Relaxed structures from a DFT study of the gas-phase protolysis Rh(EtCp)(CO)2 + N2H4 → Rh(NH2NH)(CO)2 + EtCpH; EtCpH: 1-ethylcyclopentadiene

They can include metastable forms and fragments. Learned potentials proposed many of the starting structures.

The products' complex (9 C, 13 H, 2 N, 2 O and 1 Rh atoms, singlet), relaxed in ωB97X-D3(BJ):
27
pbc="F F F"
Rh 0.799 2.215 -0.066
C 1.6 -1.566 -1.478
H 2.186 -0.955 -0.773
H 1.657 -2.616 -1.148
H 2.086 -1.497 -2.464
C 0.157 -1.08 -1.547
H -0.41 -1.674 -2.287
H 0.132 -0.04 -1.917
C -0.576 -1.119 -0.239
C -1.943 -0.505 -0.06
H -2.684 -0.97 -0.736
C -2.27 -0.767 1.386
H -3.202 -0.469 1.872
C -1.247 -1.447 1.948
H -1.197 -1.797 2.983
C -0.192 -1.664 0.94
H 0.745 -2.193 1.13
C -0.47 3.147 -1.109
O -1.264 3.684 -1.735
C 2.106 2.205 -1.407
O 2.905 2.179 -2.224
N 1.556 1.292 1.554
H 1.572 0.286 1.389
H -1.932 0.572 -0.309
N 0.208 1.627 1.814
H 0.123 2.301 2.563
H -0.445 0.854 1.919
